Calculated properties

Within DD-RSH-CAM, a potassium-on-silicon substitution (KSi) in α-silicon nitride (Wyckoff position 6c, coordinated by 4 N at an average distance of 1.74 Å) (remark: this charge state isn't settled) is found to have a shortest K–N bond length, q = +1 of 2.52 Å, a K off-site displacement, q = +1 of 2.92 Å, a shortest K–N bond length, q = 0 of 2.50 Å, a K off-site displacement, q = 0 of 2.37 Å, a shortest K–N bond length, q = -1 of 2.51 Å and a K off-site displacement, q = -1 of 2.28 Å.

Within DFT-r2SCAN, a potassium-on-aluminum substitution (KAl) in wurtzite aluminum nitride [P6₃mc, #186] is found to have a shortest K–N bond length, q = -1 of 2.27 Å, a K off-site displacement, q = -1 of 0.20 Å, a shortest K–N bond length, q = -2 of 2.36 Å and a K off-site displacement, q = -2 of 0.14 Å.